Compound & System & Theory & Remark & Final-state Bader charge of C, including the core-hole charge [e] & Core-hole-induced increase in the adsorbate's Bader electron count (overestimates CT) \\
\hline
bare Mo(110) & C atom (bonded to 2 H and 2 C) of intact adsorbed (2,4-dimethylpentadienyl)(ethylcyclopentadienyl)ruthenium, coverage 0.89 per nm² & r2SCAN on r2SCAN+rVV10 geometries & partly dissociated, with a bond stretched by over 18%; the hole is probably overscreened in this small cell; a charge-transfer final state, so the main line may lie higher & -1.05 & 0.79 \\